Calculations on B on Si's site near the interface of nitrided SiO2 on 4H-SiC(11-20) (1.9 Å into the 4H-SiC from interface 1) with r²SCAN (remark: one site in one model; the same calculation in HSE06 missed its lab check) yield an Et − Ev (0/-1), 4H-SiC of 0.40 eV.
Calculations on a silicon vacancy close to the interface between an Al2O3 overlayer and 4H-SiC(0001) (Si-face 4H-SiC (0001) with Al2O3, interface 1, site 0.8 Å inside the 4H-SiC bonded to 3 C atoms and 1 O atoms) with TASK (remark: one site in one model; a metastable level in HSE06; the defect moves or rebonds away from this site; includes a wider rearrangement of the stack; not converged with the cell's size; the same calculation in HSE06 missed its lab check) yield an Et − Ev (-2/-3), 4H-SiC of 0.43 eV.